NiGdSi2 (space group Cmcm) was studied in DFT-r2SCAN, where its principal EFG component Vzz at the Gd site equals 6.55 ×10²¹ V/m², its (Vxx − Vyy)/Vzz at the Gd site equals 0.40, its Gd quadrupolar coupling constant CQ (absolute value) equals 201 MHz, its highest nuclear quadrupole resonance frequency of gadolinium equals 103 MHz, its principal EFG component Vzz at the Ni site equals -0.66 ×10²¹ V/m² and its (Vxx − Vyy)/Vzz at the Ni site equals 0.81.
Within DFT-r2SCAN, Ta3RuS6 (space group P6322) is found to have a principal EFG component Vzz at the Ru site of 3.47 ×10²¹ V/m², a (Vxx − Vyy)/Vzz at the Ru site of 0.00, a Ru quadrupolar coupling constant CQ (absolute value) of 38.6 MHz, a highest nuclear quadrupole resonance frequency of ruthenium of 11.6 MHz, a principal EFG component Vzz at the S site of 4.94 ×10²¹ V/m² and a (Vxx − Vyy)/Vzz at the S site of 0.14.
ZrSrSb (space group P4/nmm) was studied in r²SCAN+rVV10, where its principal EFG component Vzz at the Sr site equals -2.70 ×10²¹ V/m², its (Vxx − Vyy)/Vzz at the Sr site equals 0.00, its Sr quadrupolar coupling constant CQ (absolute value) equals 19.9 MHz, its highest nuclear quadrupole resonance frequency of strontium equals 3.32 MHz, its principal EFG component Vzz at the Zr site equals 3.12 ×10²¹ V/m² and its (Vxx − Vyy)/Vzz at the Zr site equals 0.03.
Within DFT-r2SCAN, Fe3Ta2Ge (space group P63/mmc) is found to have a principal EFG component Vzz at the Ta site of -12.7 ×10²¹ V/m², a (Vxx − Vyy)/Vzz at the Ta site of 0.00, a Ta quadrupolar coupling constant CQ (absolute value) of 971 MHz, a highest nuclear quadrupole resonance frequency of tantalum of 208 MHz, a principal EFG component Vzz at the Fe site of 3.30 ×10²¹ V/m² and a (Vxx − Vyy)/Vzz at the Fe site of 0.75.
Within r²SCAN+rVV10, Cd5MgP2Cl6 (space group P-3m1) is found to have a principal EFG component Vzz at the Cl site of 7.35 ×10²¹ V/m², a (Vxx − Vyy)/Vzz at the Cl site of 0.84, a Cl quadrupolar coupling constant CQ (absolute value) of 14.5 MHz and a highest nuclear quadrupole resonance frequency of chlorine of 8.06 MHz.
Within r²SCAN+rVV10, TlCeTe2 (space group R-3m) is found to have a principal EFG component Vzz at the Tl site of -2.33 ×10²¹ V/m², a (Vxx − Vyy)/Vzz at the Tl site of 0.00, a principal EFG component Vzz at the Te site of 3.56 ×10²¹ V/m² and a (Vxx − Vyy)/Vzz at the Te site of 0.01.
Within r²SCAN+rVV10, Cs2Tl2Sb (space group C2/c) is found to have a principal EFG component Vzz at the Cs site of -2.62 ×10²¹ V/m², a (Vxx − Vyy)/Vzz at the Cs site of 0.88, a Cs quadrupolar coupling constant CQ (absolute value) of 0.217 MHz, a highest nuclear quadrupole resonance frequency of cesium of 0.043 MHz, a principal EFG component Vzz at the Tl site of 13.9 ×10²¹ V/m² and a (Vxx − Vyy)/Vzz at the Tl site of 0.60.
Au3Ba4S (space group Pm) was studied in DFT-r2SCAN, where its principal EFG component Vzz at the S site equals -0.45 ×10²¹ V/m², its (Vxx − Vyy)/Vzz at the S site equals 0.93, its S quadrupolar coupling constant CQ (absolute value) equals 0.750 MHz and its highest nuclear quadrupole resonance frequency of sulfur equals 0.426 MHz.